Computed values

## Ni5 Ti2 in R-3m
EAM (force field) results
elastic stiffness coefficient c44: 40.61 GPa
ν_VRH: 0.335
isotropic aggregate VP: 4.725 km/s
polycrystalline transverse sound velocity: 2.351 km/s
Debye temperature from elastic wave velocities: 333.4 K

## Ag1 In3 P2 Te2 in P-4m2
GGA-PBEsol results
elastic stiffness coefficient c44: 25.52 GPa
ν_VRH: 0.337
isotropic aggregate VP: 3.852 km/s
polycrystalline transverse sound velocity: 1.910 km/s
Debye temperature from elastic wave velocities: 208.2 K

## Heusler TiRu2Ga in Fm-3m
GAM results
elastic stiffness coefficient c44: 130.5 GPa
ν_VRH: 0.272
isotropic aggregate VP: 6.103 km/s
polycrystalline transverse sound velocity: 3.417 km/s
Debye temperature from elastic wave velocities: 467.8 K

## Co4 Ni1 Pd3 in R-3m
EAM (force field) results
elastic stiffness coefficient c44: 51.89 GPa
ν_VRH: 0.348
isotropic aggregate VP: 5.035 km/s
polycrystalline transverse sound velocity: 2.432 km/s
Debye temperature from elastic wave velocities: 348.4 K